Within the Bethe-Salpeter equation (on r2SCAN's bands, from HSE06's gap), YSc(BO3)2 (space group #148) (gap: HSE06) is found to have a first optically allowed excitonic transition energy (using the HSE06 bandgap) of 5.41 eV.
Within the Bethe-Salpeter equation (on r2SCAN's bands, from HSE06's gap), Bi3SbO7 (space group P-1) (gap: HSE06) is found to have a first optically allowed excitonic transition energy (using the HSE06 bandgap) of 3.48 eV.